Simulation summary

rutile-type calcium bromide / HSE06 hybrid DFT / theoretical band gap 5.71 eV
Cu4 Ga2 Ti3 (P-62m) / r2SCAN meta-GGA / density of states within about 0.2 eV of the Fermi level 0.610 states/eV per atom
Hf2InN (R-3m) / MACE-MPA-0 (machine-learned potential) / bulk modulus 139 GPa
AuCuGa2O4 (P-6m2) / r2SCAN meta-GGA / lattice constant a 2.986 Å / lattice constant c 11.88 Å / density 8.402 g/cm³ / mean distance to the nearest neighbour 1.949 Å
NaRbTeSe (P3m1) / WC / volume 36.7 Å³ per atom
C40 titanium disilicide (P6_222) / HSE06 hybrid DFT / lowest optical phonon at the zone centre (negative if imaginary) 150.7 cm⁻¹
Ba2 Cd1 Sb2 (Cmc2_1) / HSE06 hybrid DFT / theoretical band gap 1.05 eV
Rb2SF4Cl2 (I4/mmm), on the lattice of Cs2SF4Cl2 / DFT (PBEsol) / lowest optical phonon at the zone centre (negative if imaginary) 36.48 cm⁻¹ / mean electronic relative permittivity 2.337 / long-wavelength refractive index (mean over directions) 1.529 / birefringence (extraordinary less ordinary index) 0.218
Hf2 N6 Nb1 Ti3 (P-6m2) / PET-OMAD-S (machine-learned potential) / lowest optical phonon at the zone centre (negative if imaginary) 67.43 cm⁻¹
Cs1 Na1 Te1 (P-6m2) / DFT (PBEsol) / electron effective mass 0.23 electron masses
Ba1 F5 Y1 (P4/mmm), -2.25% isotropic strain within the (001) plane / HISS / theoretical smallest direct gap 9.746 eV
w-boron nitride (P6_3mc) / r2SCAN meta-GGA / lattice constant a 2.546 Å / lattice constant c 4.212 Å / density 3.485 g/cm³ / mean distance to the nearest neighbour 1.562 Å / mean distance from N to its 4 nearest neighbours 1.566 Å; vs observed: a = 2.55 Å (wurtzite, 300 K), density 3.48 g/cm³ (wurtzite, 300 K)